First-principles data

- Al4BP5 (I-4m2): DFT (PBEsol) stiffness matrix element C13 70.66 GPa, stiffness matrix element C33 166.8 GPa, stiffness matrix element C44 63.58 GPa, ν_H 0.271, empirically estimated Vickers hardness 7.843 GPa, polycrystalline longitudinal elastic wave velocity v_l 8.212 km/s
- CrFe5Cu2 (I4/mmm): DFT (PBEsol) (remark: doubtful) stiffness matrix element C13 157.4 GPa, stiffness matrix element C33 271.9 GPa, stiffness matrix element C44 147.8 GPa, maximum local spin moment 1.878 Bohr magnetons, ν_H 0.284, polycrystalline longitudinal elastic wave velocity v_l 6.205 km/s
- La2Se2HF (P-6m2, No. 187): DFT-LDA stiffness matrix element C13 51.42 GPa, stiffness matrix element C33 127.2 GPa, stiffness matrix element C44 55.65 GPa, ν_H 0.253, polycrystalline longitudinal elastic wave velocity v_l 4.948 km/s, v_t (polycrystal) 2.844 km/s
- Zr5FeZn4 (P4/mmm): DFT-LDA stiffness matrix element C13 114.9 GPa, stiffness matrix element C33 163.4 GPa, stiffness matrix element C44 11.00 GPa, maximum local spin moment 0.706 Bohr magnetons, magnetocrystalline anisotropy energy (positive for an easy axis) 0.001 meV/atom, magneto-crystalline anisotropy energy (MAE) per volume (positive values favour an easy axis) 0.013 MJ/m³
- ordered Zn0.5Cd0.5Te (P-4m2, No. 115): DFT (PBEsol) stiffness matrix element C13 38.23 GPa, stiffness matrix element C33 62.03 GPa, stiffness matrix element C44 23.93 GPa, ν_H 0.326, polycrystalline longitudinal elastic wave velocity v_l 3.468 km/s, v_t (polycrystal) 1.763 km/s
- MnAgGa2Te4 (I-42m, No. 121): DFT (PBEsol) stiffness matrix element C13 37.06 GPa, stiffness matrix element C33 50.72 GPa, stiffness matrix element C44 20.69 GPa, maximum local spin moment 3.908 Bohr magnetons, ν_H 0.379, polycrystalline longitudinal elastic wave velocity v_l 3.146 km/s
- TlCdSbBr6 (P312, No. 149): r2SCAN meta-GGA stiffness matrix element C13 12.56 GPa, stiffness matrix element C33 15.11 GPa, stiffness matrix element C44 6.83 GPa, ν_H 0.350, polycrystalline longitudinal elastic wave velocity v_l 2.248 km/s, v_t (polycrystal) 1.080 km/s
- TaTe2 (R3m, No. 160), external pressure of 6 GPa: vdW-DF-C09 stiffness matrix element C13 40.87 GPa, stiffness matrix element C33 158.3 GPa, stiffness matrix element C44 35.25 GPa, ν_H 0.273